Calculated properties

GFN1-xTB (tight binding) run on GeSi2 (Cm), -0.75% uniaxial strain along [001] finished: mh* (harmonic average over directions) = 0.274 m₀, strain energy = 0.372 meV atom⁻¹, σ (uniaxial, tension positive) = -0.684 GPa
DFT-PBEsol run on PbSi3 (P-4m2), on the lattice of SnSi3 (remark: without LO-TO splitting) finished: top zone-centre optical mode = 466 cm^-1
DFT-PBE run on Ta7Mn6B2C6 (P6/m) finished: lattice parameter a = 9.497 Å, length of lattice vector c = 3.034 Å
DFT-PBE run on ordered Zr0.5Ti0.5Si (Pm) (remark: doubtful: it includes the strain energy of another functional's geometry) finished: formation enthalpy = -0.83 eV atom⁻¹